First-principles data

Al2SiSe (110) in #122, 4.0 Å thick film by PBEsol => E_vac − E_CBM 4.01 eV
Al3YO6, (100) thin film, ~10 Å thick, indexed on the ordered crystal's axes by PBEsol => E_vac − E_CBM 2.50 eV
Li2KAs (010) in #59, 9.9 Å thick film by PBEsol => E_vac − E_CBM 2.10 eV
SiS (silicon monosulfide), two-dimensional crystal by HSE06 => E_vac − E_CBM 4.52 eV
Ba2BiSbO6 in C2/m, (010) surface, 12.0 Å film by r2SCAN => E_vac − E_CBM 3.16 eV
BaMg2Bi2 in I4/mmm, (101) surface, 8.8 Å film by mBEEF => E_vac − E_CBM 3.54 eV
SrNiF6 in R-3m, (11-20) surface, 3.6 Å film by r2SCAN => E_vac − E_CBM 6.92 eV
TiGeO4 in I-4m2, (100) surface, 7.4 Å film by r2SCAN+SOC => E_vac − E_CBM 4.09 eV
Cd2Mg2S3Te (11-20) in #160, 8.4 Å thick film by HSE06 => E_vac − E_CBM 3.62 eV
SnSeTe (010) in #62, 6.0 Å thick film by WC => E_vac − E_CBM 4.44 eV
ZnHgMg2Se4 (100) in #121, 5.9 Å thick film by N12 => E_vac − E_CBM 4.50 eV
orthorhombic antiperovskite Sr3SiO (100), 3.5 Å thick film by PBEsol => E_vac − E_CBM 2.40 eV